## K3Au5Pb (space group Imma)
r2SCAN results
E_f: -0.36 eV atom⁻¹

## LuZn3 (space group Cmcm)
r2SCAN results
E_f: -0.33 eV atom⁻¹

## Mg5Al2Po3Se5 (space group Cm)
r2SCAN+rVV10 results
E_f: -0.98 eV atom⁻¹

## LiBePS4 (space group P-42c)
r2SCAN+rVV10 results
E_f: -0.80 eV atom⁻¹